First-principles data

compound & symmetry & system & method & result \\
\hline
C40 chromium disilicide & P6$_{2}$22 & - & r2SCAN meta-GGA & lattice vibrational free energy at 50 K 62 meV per atom; lattice vibrational free energy at 100 K 62 meV per atom; lattice vibrational free energy at 200 K 56 meV per atom; lattice vibrational free energy at 298 K 42 meV per atom; lattice vibrational free energy at 600 K -37 meV per atom; lattice vibrational free energy at 1000 K -198 meV per atom \\
Sm2SnS5 & Pbam & - & r2SCAN meta-GGA & specific heat capacity at constant volume c$_{V}$ (T = 298 K) 0.317 J g⁻¹ K⁻¹ \\
HfZr2Ni4Sb4 & I-42m & - & r2SCAN meta-GGA & root-mean-square displacement of Hf along one axis at 0 K 0.029 Å; root-mean-square displacement of Zr along one axis at 0 K 0.034 Å; root-mean-square displacement of Ni along one axis at 0 K 0.040 Å; root-mean-square displacement of Sb along one axis at 0 K 0.033 Å \\
Ag$_{3}$BO$_{3}$ (silver orthoborate) & R$\bar{3}$c & conduction-band electrons & HSE06 + spin-orbit coupling & absolute Seebeck coefficient S(T = 900 K) at doping level N = 1e+18 cm⁻³ -568 uV/K; absolute Seebeck coefficient S(T = 900 K) at doping level N = 1e+19 cm⁻³ -371 uV/K; absolute Seebeck coefficient S(T = 900 K) at doping level N = 1e+20 cm⁻³ -184 uV/K \\